DFT results

Crystal & System & Functional & Remark & Binding energy (positive if bound) relative to 2 free F atoms (charge 0 before and after) [eV] \\
\hline
an N vacancy with added 2 F near the interface of Si2N2O on Si(001) & 0.2 Å into the Si from interface 1 & HISS & one site in one model; includes a wider rearrangement of the stack; not checked against measurements & 10.34 \\